HSE06 predicts that Zr2Si (I4/mcm) (+2.4% uniaxial strain along [110], other dimensions held) has a calculated band gap of 0.0 eV. As measured, unstrained Zr2Si (tetragonal, I4/mcm) has a band gap of 0 eV (metallic, no gap).
MS-PBEl predicts that HfNb$_{2}$WO$_{10}$ (P4) (external pressure of 10 GPa) has a calculated band gap of 1.9 eV.
LDA predicts that C$_{24}$H$_{20}$Si (P$\bar{4}$2$_{1}$c) ((110)-plane biaxial strain: -0.5%) has a calculated band gap of 4.0 eV.
HSE06 gives ReMo2Te6 (C2/m) a calculated band gap of 0.0 eV.